Compound  Space group  Case  Functional  Remark  Result
Mo_n (n = 6) on O-precovered Ru(0001) (¼ ML O in hcp hollows, 2×2 periodicity)  -  -  r2SCAN+rVV10  the slab's magnetism may be an artefact; this method missed its lab check; reactions weren't searched for, so a lower one may exist  ΔE (surface-bond-breaking vs lowest-energy intact configuration) -8.63 eV
(101)-oriented alpha-cristobalite SiO2 with 4.9 Q3 Si-OH surface sites per nm²  -  cell's unreacted O-H bonds (5, held in place) around the step O-Hf(C5H5)(NMe2)2* → O-HfH(C5H5)(NMe2)* + MeN=CH2 (earlier: HfCp(NMe2)3 binds at O-H and loses NMe2 as HNMe2), 1.6 nm² cell  PBEsol Born charges  not checked against measurements; rough, from few k-points  total integrated IR intensity of their stretching bands before the step (out-of-plane polarization) 14 km/mol
Si0.5Ge0.5(100) 2×1 with a single Cl bonded to each dimer atom  -  etch step (*Si)SiCl3 → *SiCl + SiCl2(g) (SiCl2 leaving; once the site has reacted with 2 HCl), 1.22 nm² cell  r2SCAN+rVV10  includes the strain of a crowded layer; one random arrangement of the alloy  ΔZPE of the barrier -0.03 eV; zero-point correction to the reaction energy to the separated products -0.06 eV
cubic aluminium (Al)  Fm-3m  step along [010] on the (100) surface, unreconstructed, one layer high, from the vicinal (401) surface with terraces 8.0 Å wide  LDA on rescaled PBEsol geometries  rough, as it depends on the slab's thickness; such dipoles came out smaller than the few measured ones  dipole moment per step-edge period μ_step (positive for a work function decrease) 0.047 D
a-InGaZnO4 (cooling rate 270 K/ps)  -  O atom (bonded to 3 In and 1 Ga; 3.69 Å from the defect) at an O vacancy holding one H (charge +1; as H on metal; the missing O was bonded to 1 In and 2 Zn; nearest metals Zn at 1.8 Å, In at 2.2 Å, Zn at 2.3 Å, In at 2.8 Å and Ga at 3.1 Å)  LAK on r2SCAN geometries  such values missed their lab check; a learned potential made the glass; includes a lasting rearrangement of the glass  ¹⁷O quadrupole coupling C_Q (eQV_zz/h) 1.94 MHz
[Ta(C4H4O6)(OH)3(H2O)] (solvent: water)  -  distorted octahedral, singlet, ligand bound by 1 alcohol O and 1 carboxyl O, protonated at alcohol O and carboxyl O; ligand, in any protonation state: L-tartrate  B3LYP-D4/C-PCM with no outer waters  -  harmonic frequency of the highest-energy normal mode 3822 1/cm
NH2N(a) → NH2(a) + N(a) on the Rh(111) facet  -  -  RPBE//rev-vdW-DF2  not checked against measurements  ΔE of reaction with adsorbates at infinite separation -0.89 eV
the reaction CH3I* → CH3* + I* on Co(0001)  -  -  harmonic transition-state theory on RPBE//rev-vdW-DF2  -  log10 of the forward rate constant in s⁻¹ at 200 °C 10.7; log10 of the forward rate constant in s⁻¹ at 300 °C 11.3; log10 of the forward rate constant in s⁻¹ at 400 °C 11.7; log10 k_b (s⁻¹ per site, unit coverages) at 300 °C 0.5; log10 of the reactive sticking probability at 300 °C -2.6
one Mo atom on a perfect, vacancy-free 1H-MoTe2 ML sheet (freestanding)  -  -  HSE06+rVV10 on r2SCAN+rVV10 geometries  the same calculation in r2SCAN+rVV10 missed its lab check  adsorption energy at the most stable site, relative to the isolated atom (positive = bound) 4.42 eV; transition-state energy relative to the isolated atom, for passage through the sheet -0.15 eV
gas-phase dissociative ionization e⁻ + Ti(OMe)2 → Ti(OMe)⁺ + OCH3 + 2 e⁻  -  -  PBE0-D3(BJ)//ωB97X-D3(BJ)  not checked against measurements  minimum energy thermochemically required for the reaction at 0 K 10.87 eV
gaseous Hf(CF3)Cl3  -  name: trichloro(trifluoromethyl)hafnium  binary-encounter-Bethe (BEB) theory on Hartree-Fock orbitals with an ωB97M-V threshold  not checked against measurements; Hartree-Fock's electronic state may differ from DFT's  peak electron-impact TICS 15.7 Å²; incident electron energy at maximum ionization cross section 88 eV
loss of CO from PtBr(CO)2 to give PtBr(CO) in the gas phase  -  -  ωB97M-V//ωB97X-D3(BJ)  not checked against measurements  dissociation energy at 0 K 0.84 eV
an isolated pair of neutral Zr and Xe atoms  -  lowest electronic state found, relative to the separate atoms  scalar-relativistic PBE0  not checked against measurements  interatomic potential energy U(r) at r = 0.35 Å 8378.0 eV; interatomic potential energy U(r) at r = 0.4 Å 5749.1 eV; interatomic potential energy U(r) at r = 0.45 Å 4127.2 eV; interatomic potential energy U(r) at r = 0.5 Å 3073.3 eV; interatomic potential energy U(r) at r = 0.6 Å 1779.0 eV; interatomic potential energy U(r) at r = 0.7 Å 1042.9 eV
gas-phase EI fragmentation pathway BF(OH) + e⁻ → B(OH) + F⁺ + 2e⁻  -  -  r2SCAN-D4//ωB97X-D3(BJ)  not checked against measurements  minimum energy thermochemically required for the reaction at 0 K 22.96 eV
gaseous TiF2(OH)  -  name: difluoro(hydroxo)titanium  ωB97M-V//ωB97X-D3(BJ)  -  energy of the optimised cation relative to the vertically ionised molecule -0.40 eV; anion energy change on optimisation from the neutral molecule's geometry -0.14 eV
extra O atom at an interstitial site near the amorphous HfO2/amorphous InGaZnO4 interface  -  1.4 Å into the amorphous InGaZnO4 from interface 1, bonded to 1 O at charge +2, bonded to 1 Ga + 3 Zn at charge -2  HSE06  one site in one model; the defect moves or rebonds away from this site  net spin magnetic moment in charge state -2 0.00 μB; d(O–Ga), shortest bond of the O atom, q = -2 1.815 Å; intrinsic atomic orbital (IAO) partial charge of O in charge state -2 -1.13 e
gas-phase reaction Zr(tBu)(NMe2)3 → ZrH(NMe2)3 + Me2C=CH2  -  -  ωB97M(2)//PBE0-D3(BJ)  not checked against measurements  reaction enthalpy at 298 K 88.6 kJ mol⁻¹
two-atom system of uncharged Tc and I in free space  -  lowest electronic state found, spin-unrestricted  scalar-relativistic r2SCAN  -  S² expectation value at an internuclear distance of 1.4 Å 0.00; S² expectation value at an internuclear distance of 1.5 Å 2.01; S² expectation value at an internuclear distance of 1.6 Å 2.01; S² expectation value at an internuclear distance of 1.8 Å 6.03; S² expectation value at an internuclear distance of 2 Å 6.04; S² expectation value at an internuclear distance of 2.2 Å 6.03
the aqueous cleavage of the Si-N bond of SiF3-N(SiH3)2 (a cluster model of silicon nitride) by water (helped by H2PO4⁻)  -  3 further explicit waters, etchant at 1 mol/L, an alternative to the lowest path found, associative path  ωB97M-V/SMD//B3LYP-D4  this method missed its lab check; ωB97M-V's Si-N barriers are far below those from measured etch rates  Gibbs free energy barrier at 25 °C (largest rise from the reactants or any preceding minimum) 57.4 kJ mol⁻¹
two-atom system of uncharged Zr and Ag in free space  -  lowest electronic state found, head-on collision, by centre-of-mass energy  scalar-relativistic MP2  not checked against measurements  internuclear separation at closest approach for E = 1000 eV 0.686 Å; internuclear separation at closest approach for E = 3000 eV 0.4844 Å
wurtzite-phase Al0.75Sc0.25N (0001) layer between two grounded N-terminated TaN (111) contacts  -  8 cation planes thick, ordered alloy with zigzag chains of the rarer cation, rock-salt TaN strained to fit the film, abrupt single-domain model, planes counted from the interface that the polarization points away from  r2SCAN+rVV10  not checked against measurements; an electrode reconstructed  plane-resolved DOS at E = E_F in cation plane no. 1 0.0056 per eV per cation; plane-resolved DOS at E = E_F in cation plane no. 2 0.00018 per eV per cation; plane-resolved DOS at E = E_F in cation plane no. 3 1.9e-05 per eV per cation; plane-resolved DOS at E = E_F in cation plane no. 4 2.8e-06 per eV per cation; plane-resolved DOS at E = E_F in cation plane no. 5 1e-05 per eV per cation; plane-resolved DOS at E = E_F in cation plane no. 6 6.7e-05 per eV per cation
amorphous oxide with a metal composition of In:Ga:Zn = 1:1:4  -  O atom (bonded to 1 Ga and 2 Zn at 1.79 to 1.96 Å), defect-free, quenched sample 3  r2SCAN with semicore states  such values missed their lab check; a learned potential made the glass  ¹⁷O quadrupole coupling C_Q (eQV_zz/h) 4.31 MHz
Pt  Fm-3m  Ga on Pt's site  PBEsol  this method missed its lab check  ΔE^f (hydrostatic, ΔV/V_0 = -1.5%) -32 meV; ΔE^f (hydrostatic, ΔV/V_0 = +1.5%) 26 meV; formation energy shift under -2% in-plane biaxial strain on (111) -32 meV; formation energy shift under +2% in-plane biaxial strain on (111) 35 meV; change in defect formation energy at -1% strain under uniaxial stress along [100] -4 meV; change in defect formation energy at +1% strain under uniaxial stress along [100] 2 meV
wurtzite Al0.75Sc0.25N with Lu on 2.08% of the cation sites  -  stress-free, one quasi-random Al35Sc12LuN48 cell, single domain  LDA  the same calculation in r2SCAN+rVV10 missed its lab check  d33 19.7 pm/V; d31 -7.3 pm/V; d15 -3.0 pm/V; effective d33,f of a film clamped by its substrate, along c 10.93 pm/V
the gas-phase reaction Al2Me6 → 2 AlMe3  -  -  a collision-limit estimate on PBE0-D3(BJ)  not checked against measurements  upper-limit estimate of log10(k_∞ / s⁻¹) at T = 200 °C 9.0; upper-limit estimate of log10(k_∞ / s⁻¹) at T = 300 °C 10.7; upper-limit estimate of log10(k_∞ / s⁻¹) at T = 400 °C 11.8
organosilicate glass (SiCOH) with one methyl group to three Si (modelled as Si30C10O55H30)  -  reaction Si-CH3 + NH3 → Si-NH2 + CH4 of one molecule with one Si-CH3 bond, at one 1.83 Å bond picked as typical, with the attacked Si bonded to 3 O and 1 C, and the leaving C to 3 H and 1 Si at angles of 110°, 111° and 111° to the bond  PBE0-D3(BJ) on r2SCAN+rVV10 geometries  the same calculation in r2SCAN+rVV10 missed its lab check on reaction energies; the glass is a bond-switching model  overall reaction energy from the separated molecule and glass to the reacted glass and gaseous by-product (negative if exothermic) -0.59 eV
diffusion of B toward the bulk at the Al-terminated θ-CuAl2(001) surface  -  1.4 B atoms/nm², from its most stable site on the surface to that up to 2.15 Å deep  BEEF-vdW on rescaled rev-vdW-DF2 geometries  not checked against measurements  overall activation barrier E_a (not ZPE-corrected) 1.03 eV
F-terminated Si(111) with one F per top-layer Si atom  -  etch step (*Si)3Si• + CH3Cl(g) → (*Si)3SiCl + CH3(g) (the dangling bond taking Cl from CH3Cl), 1.15 nm² cell  transition-state theory on HSE06-D3(BJ)//r2SCAN+rVV10 with a CCSD(T) cluster correction  this method missed its lab check on barriers; semilocal DFT tends to lower or remove radicals' barriers  log10 of the rate of passing over the activation barrier in s⁻¹ per available site, gas reactant at 1 Torr, 25 °C -0.7; log10 of the rate of passing over the activation barrier in s⁻¹ per available site, gas reactant at 1 Torr, 250 °C 1.0; log10 of the rate of passing over the activation barrier in s⁻¹ per available site, gas reactant at 1 Torr, 600 °C 2.1; log10 of the rate constant (s⁻¹) from the adsorbed state at 25 °C 4.8; log10 of the rate constant (s⁻¹) from the adsorbed state at 250 °C 8.1; log10 of the rate constant (s⁻¹) from the adsorbed state at 600 °C 10.0
gas-phase dissociative electron attachment e⁻ + Ru(Me-amd)2 → Ru(Me-amd)⁻ + Me-amd  -  Me-amd: N,N'-dimethylacetamidinato  ωB97M-V//ωB97X-D3(BJ)  not checked against measurements  minimum energy thermochemically required for the reaction at 0 K 3.97 eV
gallium mononitride (GaN)  -  point defect K_Ga, net spin 1 μB at charge -1 and 0 μB at charge -2  DD-r2SCAN  from an extrapolated curve; such barriers missed their lab check, and real ones can be far lower  classical h⁺ capture barrier (CCD curve crossing, q_initial = -2) 0.72 eV
MgCl2(10-14) surface  -  reaction Mg* + 2 Cl* + 2 H(Me2amd)(g) → Mg vacancy + Mg(Me2amd)2(g) + 2 HCl(g) (Me2amd = N,N'-dimethylacetamidinate) at a top Mg atom (originally bonded to 5 Cl), 1.56 nm² cell  RPBE//r2SCAN+rVV10  r2SCAN+rVV10 missed its lab check on which materials etch  overall reaction energy per removed atom 2.77 eV
two-atom system of uncharged C and Cd in free space  -  lowest electronic state found, relative to the separate atoms  scalar-relativistic MP2  not checked against measurements  interatomic potential energy U(r) at r = 1.6 Å 1.982 eV; interatomic potential energy U(r) at r = 1.8 Å 0.488 eV; interatomic potential energy U(r) at r = 2 Å -0.237 eV